According to DFT (PBE), nickel gallium oxide [R3m, #160] (ε_[0001] = +0.75%, uniaxial) has a largest single-site spin moment (m_max) of 1.484 μ_B, a ΔE vs. the undeformed cell of 0.370 meV atom⁻¹ and a uniaxial stress (tension positive) of 1.691 GPa.